Simulation summary

r²SCAN run on MoP (P-6m2), Sn migration by the vacancy mechanism, on Mo's site, paired with a vacancy of Mo (remark: a structure wasn't relaxed in its final electronic state) finished: Bader atomic charge of tin in the transition-state configuration = 0.90 e, μ(Sn) at the transition state = 0.01 μ_B, defect relaxation volume in the saddle-point configuration = 15.8 Å3, closest Sn-P contact in the saddle-point configuration = 2.55 angstrom, closest Sn-Mo contact in the saddle-point configuration = 2.94 angstrom
r²SCAN run on an extra Sn atom in porous organosilicate glass (SiCOH) with two methyl groups to three Si, charge +2, mean over cells' lowest sites (remark: the glass is a bond-switching model) finished: electrons lost by Sn according to Bader charge analysis = 1.53 e, total magnetization = 0.0 μ_B